YMnFeSi2 [F222], atomic ordering with F222 symmetry | r²SCAN | electronic DOS in a window of about ±0.4 eV centered on the Fermi energy 0.516 states/eV per atom | DOS spin polarization near EF -27.99 % | highest spin moment of any atom 2.556 Bohr magnetons
C14 Laves phase TaCo2, (10-10) plane strained biaxially by +2.4% | GGA-PBEsol | electronic DOS in a window of about ±0.4 eV centered on the Fermi energy 1.482 states/eV per atom | energy relative to the unstrained structure 19.90 meV per atom | mean in-plane stress (negative in compression) 10.68 GPa
Ca4Co3Ir3Pb2 [R-3m], (0001) plane strained biaxially by +3% | LAK | electronic DOS in a window of about ±0.4 eV centered on the Fermi energy 0.626 states/eV per atom | DOS spin polarization near EF -22.94 % | highest spin moment of any atom 2.003 Bohr magnetons
CaYCo [Cmcm], ferromagnetic (100) sheets with alternating magnetization | GGA-PBEsol | electronic DOS in a window of about ±0.4 eV centered on the Fermi energy 1.164 states/eV per atom | highest spin moment of any atom 0.418 Bohr magnetons | ΔE vs. the FM-initialized calculation 3.25 meV per Co atom
Cr4AgCdSe8 [F-43m] | PBEsol+SOC | electronic DOS in a window of about ±0.4 eV centered on the Fermi energy 0.333 states/eV per atom | highest spin moment of any atom 2.931 Bohr magnetons | maximum magnitude of the site-projected orbital moment 0.013 Bohr magnetons
Ti2AsPSe8 [C2/m], (001) plane strained biaxially by -3.6% | r2SCAN+D3(BJ) | electronic DOS in a window of about ±0.4 eV centered on the Fermi energy 0.316 states/eV per atom | energy relative to the unstrained structure 15.96 meV per atom | mean in-plane stress (negative in compression) -3.512 GPa
MgMnSn [P4/nmm], non-spin-polarized | r²SCAN | electronic DOS in a window of about ±0.4 eV centered on the Fermi energy 1.141 states/eV per atom
In2AlN2As [P3m1] | BEEF-vdW | electronic DOS in a window of about ±0.4 eV centered on the Fermi energy 0.262 states/eV per atom
W3C (tritungsten carbide) [Pnma], fixed Cr3C cell | r2SCAN+rVV10 | electronic DOS in a window of about ±0.4 eV centered on the Fermi energy 0.362 states/eV per atom
Hf2ZrNbS8 [P3m1], uniaxial strain ε = +1.6% along [1-100] | HSE06+D3(BJ) (remark: doubtful: the run may have ended in a false, metastable or unconverged electronic or spin state) | electronic DOS in a window of about ±0.4 eV centered on the Fermi energy 0.146 states/eV per atom
ordered VPtSe3.5Te0.5 [P3m1], non-spin-polarized | vdW-DF2 | electronic DOS in a window of about ±0.4 eV centered on the Fermi energy 0.579 states/eV per atom
WSn3S3Se5 [Pm] | TASK | electronic DOS in a window of about ±0.4 eV centered on the Fermi energy 0.234 states/eV per atom
Pd3Te8 [R-3], at 4 GPa | MS0 | electronic DOS in a window of about ±0.4 eV centered on the Fermi energy 0.450 states/eV per atom
Ti6RuTeSe [P-6] | optB86b-vdW | electronic DOS in a window of about ±0.4 eV centered on the Fermi energy 0.986 states/eV per atom
AsS (arsenic(II) sulfide) [Cmc21], external pressure of 4.5 GPa | HSE06+D3(BJ) | electronic DOS in a window of about ±0.4 eV centered on the Fermi energy 0.257 states/eV per atom
Ta8NiC4S8 [R-3m], +1% biaxial strain in (0001), no Poisson relaxation | GGA-PBEsol | electronic DOS in a window of about ±0.4 eV centered on the Fermi energy 0.336 states/eV per atom | DOS spin polarization near EF -9.42 % | highest spin moment of any atom 0.586 Bohr magnetons | energy relative to the unstrained structure 3.280 meV per atom | mean in-plane stress (negative in compression) 3.611 GPa